Task: estimate the DD-r2SCAN result for the Si_Hf–O_i center in monoclinic HfO2 (most stable geometry for each charge state) (remark: not checked against measurements).
Answer: trap level E_t − E_v (-2/0) 2.82 eV, pressure derivative of the (0/-2) level position above the valence-band maximum -23 meV/GPa and d[E_C − ε(0/-2)]/dP 31 meV/GPa

Task: estimate the r²SCAN result for the point defect Fe_Si in diamond cubic Si (most stable geometry for each charge state) (remark: the spin is unsure).
Answer: trap level E_t − E_v (-1/0) 0.35 eV, pressure derivative of the (0/-1) level position above the valence-band maximum 6 meV/GPa and d[E_C − ε(0/-1)]/dP -23 meV/GPa

Q: What does DD-RSH-CAM give for the point defect Ag_In in ZB InP (remark: may be too deep; less sure for a partly filled d or f shell)?
A: The trap level E_t − E_v (-1/0) is 0.39 eV, the trap depth E_c − E_t (-1/0) is 1.06 eV, the trap level E_t − E_v (-2/-1) is 0.79 eV and the trap depth E_c − E_t (-2/-1) is 0.66 eV.

Q: What does HSE give for interstitial O in amorphous In-Ga-Zn oxide (In:Ga:Zn = 2:3:1) (at a site where it rests at charge 0 as a peroxide ion, with O bonded to Ga at 1.91 Å, In at 2.13 Å, and O bonded to Zn at 2.05 Å, In at 2.25 Å, In at 2.62 Å) (remark: a learned potential made the glass; not checked against measurements, and a related check on crystals missed; one site in one model)?
A: The trap level E_t − E_v (-2/0) is 1.47 eV.

Task: estimate the HSE result for N interstitial inside the layer of free-standing monolayer 2H-MoTe2 (remark: the defect holds the carrier little better than the perfect sheet does; the same atoms are lower as another defect; a charge is only barely stable; such values missed their lab check).
Answer: trap level E_t − E_v (-1/0) 1.55 eV, trap depth E_c − E_t (-1/0) 0.02 eV and ε(0/-1) vs. vacuum -3.66 eV

Q: What does r²SCAN give for Cr on B's site in BN (F-43m) (in its lowest form at each charge) (remark: not checked against measurements)?
A: The trap level E_t − E_v (-1/0) is 3.92 eV, the pressure derivative of the (0/-1) level position above the valence-band maximum is 8 meV/GPa and the d[E_C − ε(0/-1)]/dP is -5 meV/GPa.

Q: What does DD-r2SCAN give for the point defect Ag_Ga in InGaZnO4 (P2/m, #10) (ordered cations, spin moment of 1 μB in the -1 charge state and 0 μB in the -2 charge state)?
A: The trap level E_t − E_v (-2/-1) is 3.21 eV and the trap depth E_c − E_t (-2/-1) is 0.87 eV.

Q: What does r2SCAN+rVV10 + spin-orbit coupling give for In on Se's site in free-standing monolayer 2H-WSe2 (remark: such values missed their lab check)?
A: The trap level E_t − E_v (0/+1) is 0.21 eV, the trap depth E_c − E_t (0/+1) is 1.21 eV, the ε(+1/0) vs. vacuum is -4.88 eV, the trap level E_t − E_v (-1/0) is 1.18 eV, the trap depth E_c − E_t (-1/0) is 0.23 eV and the ε(0/-1) vs. vacuum is -3.91 eV.